Simulation summary

Si: the Si(001) surface with 1 C, 1 O and 2 H added, and 1 Si removed, structure 167d2a by PBEsol -> energy relative to the starting structure -3.83 eV